Calculated properties

With DFT-PBEsol, we obtain for Ta3Ti2Tl3 in Amm2, No. 38 (remark: doubtful: the cell and its end members may not have kept one structure) an energy of mixing from Ti5Tl3 and Ta5Tl3 in the Cmmm structure of 28.22 meV/atom.